DFT results

## clean Mo(110) surface, reaction [C4H9S]* + TaCl5 → Cl* + [C4H9S]TaCl4 at a full inhibitor layer of butanethiol (bound by BuSH → C4H9S* + ½ H2; 5.9 per nm²), 1.54 nm² cell
r2SCAN+rVV10 results
remark: not checked against measurements; the separated products may be too high
reaction energy (from the separated reactants to the separated products): 1.05 eV

## conversion of adsorbed Al(C2H5)2 and adsorbed IrCl(CO)3 into adsorbed Al(C2H5)2Cl and adsorbed Ir(CO)3 on Al/Ir-terminated IrAl(110)
optB88-vdW//rev-vdW-DF2 results
remark: this method puts whole depositions too far uphill
reaction energy (each species adsorbed separately): -0.90 eV

## a-HfO2 (6.7 OH/nm²), reaction O-H* + Hf(NMe2)4 → O-Hf(NMe2)3* + HNMe2 (Hf(NMe2)4 = tetrakis(dimethylamido)hafnium) at a full inhibitor layer of butanethiol (bound by BuSH + OH* → C4H9S* + H2O; 3.3 per nm²), 1.19 nm² cell
optB88-vdW//r2SCAN+rVV10 results
remark: not checked against measurements; one patch of a glass that a learned potential made
reaction energy (from the separated reactants to the adsorbed products): -0.91 eV
reaction energy (from the separated reactants to the separated products): -1.11 eV

## the reaction CHCCHCCCH* → CHCCCHCC* + H* on Ru(10-11)
rev-vdW-DF2 results
remark: not checked against measurements
reaction energy (each species adsorbed separately): -0.06 eV

## cleavage of iodine from surface-bound SiI2N(CH3)2, with SiIN(CH3)2 and I both staying adsorbed, on TaSi2(10-12) terminated by silicon
r2SCAN+rVV10//rev-vdW-DF2 results
remark: not checked against measurements; the surface itself rearranges
reaction energy (each species adsorbed separately): -0.75 eV

## a-TiO2 (4.1 OH/nm²), reaction MoCp2H2 → MoH(C5H5)2* + H* (MoCp2H2 = bis(cyclopentadienyl)dihydridomolybdenum), 1.46 nm² cell
HSE06-D3(BJ)//r2SCAN+rVV10 results
remark: not checked against measurements; one patch of a glass that a learned potential made
reaction energy (from the separated reactants to the adsorbed products): -0.03 eV

## dissociation step *CHCNCH → *CHNC + *CH on the (111) facet of Ir
optB88-vdW//rev-vdW-DF2 results
remark: not checked against measurements
reaction energy (each species adsorbed separately): 0.11 eV

## bare W(110), reaction IMe → C5H7N2* + H* (by C-H scission; IMe = 1,3-dimethylimidazol-2-ylidene), 1.13 nm² cell
optB88-vdW//r2SCAN+rVV10 results
remark: not checked against measurements
reaction energy (from the separated reactants to the adsorbed products, with the surface annealed): -3.58 eV

## reaction Ti(CH3CH(CH3)O)2(NH2)* → Ti(CH3CH(CH3)O)(NH2)* + CH3CH(CH3)O* on N/Ti-terminated TiN(100)
optB88-vdW//rev-vdW-DF2 results
remark: this method puts whole depositions too far uphill
reaction energy (each species adsorbed separately): 0.90 eV

## TiF4* + H* -> TiF3* + HF* step on the Si-terminated C54-TiSi2(111) slab
optB88-vdW//rev-vdW-DF2 results
remark: this method puts whole depositions too far uphill
reaction energy (each species adsorbed separately): 1.06 eV

## elementary step *CH3NCH2 → *CH3NCH + *H on the Ni/Si-terminated (010) facet of NiSi in the cell setting with b < a < c
rev-vdW-DF2 results
remark: not checked against measurements
reaction energy (each species adsorbed separately): 0.23 eV

## SiF3N(CH3)2 dissociation into N(CH3)2 and SiF3 on the Ni-terminated (100) surface of δ-Ni2Si (lattice axes b < a < c)
RPBE//rev-vdW-DF2 results
remark: not checked against measurements
reaction energy (each species adsorbed separately): 0.00 eV

## H loss from adsorbed MoO(NH2)(OH) to give MoO(NH)(OH)* and H* on β-Mo2N(001) with Mo/N termination
rev-vdW-DF2 results
remark: this method puts whole depositions too far uphill
reaction energy (each species adsorbed separately): 0.09 eV

## α-cristobalite SiO2(101) with 4.9 Si-H per nm², reaction Si-H* + MoOCl4 → Si-(MoOCl4·H)*, 1.63 nm² cell
r2SCAN+rVV10 results
remark: not checked against measurements
reaction energy (from the separated reactants to the adsorbed products): -0.55 eV

## a-Al2O3 (7.2 OH/nm²), reaction [C5H7O2]* + MoO2Cl2 → Cl* + [C5H7O2]MoO2Cl* at a full inhibitor layer of acetylacetone (enol) (bound by Hacac + OH* → C5H7O2* + H2O; 3.6 per nm²), 1.11 nm² cell
HSE06-D3(BJ)//r2SCAN+rVV10 results
remark: not checked against measurements; a product has no bond to the surface, and might desorb; one patch of a glass that a learned potential made; the slab has a lower form
reaction energy (from the separated reactants to the adsorbed products): -1.28 eV

## Si0.5Ge0.5(100)-(2×1), with one F on each dimer atom, etch step (*Ge)SiF3 + *Ge-F → *Ge + *Ge + SiF4(g) (SiF4 leaving, with a neighbour's F; once the site has reacted with 2 F2), at a site where one Si atom starts bonded to F at 1.56, F at 1.59, F at 1.59, Ge at 2.36 Å, 1.22 nm² cell
RPBE//r2SCAN+rVV10 results
remark: not checked against measurements; one random arrangement of the alloy
reaction energy (to the adsorbed products, before desorption): -1.36 eV

## cleavage of chlorine from surface-bound SiHCl2, with SiHCl and Cl both staying adsorbed, on NiSi2(111) terminated by silicon
rev-vdW-DF2 results
remark: not checked against measurements
reaction energy (each species adsorbed separately): -0.04 eV

## bare Si(100) surface with buckled (asymmetric) dimers ordered p(2×2), reaction HfCp(NMe2)3 → Hf(C5H5)(NMe2)2* + NMe2* (dissociative adsorption), 1.18 nm² cell
rev-vdW-DF2//r2SCAN+rVV10 results
remark: not checked against measurements
reaction energy (from the separated reactants to the product): -2.58 eV
reaction energy (from the separated reactants to the product, at the best site found): -3.46 eV

## a-Si3N4 with 4.3 NH2/nm² and 4.3 NH/nm², reaction N-H* + ZrCp(NMe2)3 → N-Zr(C5H5)(NMe2)2* + HNMe2 (ZrCp(NMe2)3 = (cyclopentadienyl)tris(dimethylamido)zirconium), 1.16 nm² cell
HSE06-D3(BJ)//r2SCAN+rVV10 results
remark: not checked against measurements; its edge-sharing tetrahedra may be unusually reactive; one patch of a glass that a learned potential made; the slab has a lower form
reaction energy (from the separated reactants to the adsorbed products): -1.22 eV
reaction energy (from the separated reactants to the separated products): -1.05 eV
desorption energy of the gaseous product: 0.17 eV

## the reaction CH3CHCH2* → CH2CHCH2* + H* on Rh(111)
rev-vdW-DF2 results
remark: not checked against measurements
reaction energy (each species adsorbed separately): -0.39 eV

## dissociation of adsorbed CH2 into adsorbed CH and H on Mo/Si-terminated tetragonal MoSi2(110)
r2SCAN+rVV10//rev-vdW-DF2 results
remark: not checked against measurements
reaction energy (each species adsorbed separately): -0.59 eV

## scission of surface-bound CH2NH2 into surface-bound CH2 and NH2 on the Al/Sc termination of Al3Sc(111)
rev-vdW-DF2 results
remark: not checked against measurements
reaction energy (each species adsorbed separately): -1.08 eV

## decomposition of adsorbed Al(N(CH3)2)F to adsorbed AlF and N(CH3)2 on the Al/Rh termination of RhAl(110)
rev-vdW-DF2 results
remark: this method puts whole depositions too far uphill
reaction energy (each species adsorbed separately): 0.43 eV

## dissociation of adsorbed CH3CHCH3 into adsorbed CH3CCH3 and an adsorbed H atom on Al-terminated γ-TiAl(110)
optB88-vdW//rev-vdW-DF2 results
remark: not checked against measurements
reaction energy (each species adsorbed separately): 0.13 eV